## gaseous AsOBr2, name: dibromooxoarsenic
ωB97M-V//ωB97X-D3(BJ) results
remark: spin-contaminated
Br 4p character of the vertically ionized orbital: 48 %
As 4p character of the vertically ionized orbital: 20 %
As 4s character of the vertically ionized orbital: 16 %
O 2p character of the vertically ionized orbital: 14 %
hole-orbital RMS radius (vertical ionisation): 2.1 Å

## gaseous CoCl2Br, name: bromodichlorocobalt
ωB97M-V//ωB97X-D3(BJ) results
Br 4p character of the vertically ionized orbital: 60 %
Cl 3p character of the vertically ionized orbital: 38 %
hole-orbital RMS radius (vertical ionisation): 2.2 Å

## gaseous MnOBr, name: bromooxomanganese
ωB97M-V//ωB97X-D3(BJ) results
remark: spin-contaminated
Br 4p character of the vertically ionized orbital: 69 %
O 2p character of the vertically ionized orbital: 18 %
Mn 3d character of the vertically ionized orbital: 12 %
hole-orbital RMS radius (vertical ionisation): 2.0 Å

## gaseous POBr3, name: tribromooxophosphorus
ωB97M-V//ωB97X-D3(BJ) results
Br 4p character of the vertically ionized orbital: 64 %
O 2p character of the vertically ionized orbital: 34 %
hole-orbital RMS radius (vertical ionisation): 2.1 Å

## gaseous CuBr, name: copper monobromide
ωB97M-V//ωB97X-D3(BJ) results
Br 4p character of the vertically ionized orbital: 85 %
Cu 3d character of the vertically ionized orbital: 14 %
hole-orbital RMS radius (vertical ionisation): 1.5 Å

## gaseous CCl2Br2, name: dibromodichloromethane
ωB97M-V//ωB97X-D3(BJ) results
Br 4p character of the vertically ionized orbital: 94 %
Cl 3p character of the vertically ionized orbital: 5 %
hole-orbital RMS radius (vertical ionisation): 2.1 Å

## gaseous SiCl2Br2, name: dibromodichlorosilane
ωB97M-V//ωB97X-D3(BJ) results
Br 4p character of the vertically ionized orbital: 94 %
Cl 3p character of the vertically ionized orbital: 5 %
hole-orbital RMS radius (vertical ionisation): 2.2 Å

## gaseous IrOBr4, name: tetrabromooxoiridium
ωB97M-V//ωB97X-D3(BJ) results
remark: spin-contaminated; lacks the spin-orbit correction
Br 4p character of the vertically ionized orbital: 75 %
Ir 5d character of the vertically ionized orbital: 18 %
O 2p character of the vertically ionized orbital: 6 %
hole-orbital RMS radius (vertical ionisation): 2.4 Å

## gaseous SbF2Br, name: bromodifluoroantimony
ωB97M-V//ωB97X-D3(BJ) results
Br 4p character of the vertically ionized orbital: 64 %
Sb 5s character of the vertically ionized orbital: 13 %
Sb 5p character of the vertically ionized orbital: 12 %
F 2p character of the vertically ionized orbital: 10 %
hole-orbital RMS radius (vertical ionisation): 1.9 Å

## gaseous AlHBr2, name: dibromohydridoaluminium
ωB97M-V//ωB97X-D3(BJ) results
Br 4p character of the vertically ionized orbital: 99 %
hole-orbital RMS radius (vertical ionisation): 2.3 Å

## gaseous SiHFClBr, name: bromochlorofluorosilane
ωB97M-V//ωB97X-D3(BJ) results
Br 4p character of the vertically ionized orbital: 84 %
Cl 3p character of the vertically ionized orbital: 13 %
hole-orbital RMS radius (vertical ionisation): 1.7 Å

## gaseous [CuBr]2, name: copper monobromide dimer
ωB97M-V//ωB97X-D3(BJ) results
Br 4p character of the vertically ionized orbital: 49 %
Cu 3d character of the vertically ionized orbital: 48 %
hole-orbital RMS radius (vertical ionisation): 2.0 Å